Calculated properties

the aqueous oxidation of the Si-H bond of SiH3-H by H2O2 with HF, 3 further explicit waters, etchant at 1 mol/L, its parts already together, one-step oxidation / B3LYP-D4/C-PCM (remark: this method missed its lab check) / ΔG(lower → upper point) at T = 25 °C using the barrier-determining pair from ωB97M-V 130.5 kJ mol⁻¹
decomposition of surface-bound CH$_{3}$CH$_{2}$OH to surface-bound CH$_{3}$CH$_{2}$O and H on Ru(0001) with 2.0 coadsorbed CH$_{2}$CHCHCH$_{2}$ per nm², periodic surface cell of 1.02 square nanometres / RPBE//rev-vdW-DF2 (remark: any barrier to entering the layer is left out) / E$_{TS}$ relative to the gas-phase reactant 0.90 eV